DFT results

r2SCAN gives cubic barium aluminum niobate (space group Fm-3m, No. 225) (-2.4% uniaxial strain along [111]) an a-axis length of 7.938 Å, a volumetric mass density of 6.517 g/cc, an average nearest-neighbor distance ⟨d_NN⟩ of 2.129 Å, a d_min(Al–first shell) of 1.962 Å, a longest Al bond length in the first coordination shell of 1.962 Å and a mean lateral strain ε_lat of 0.479 %.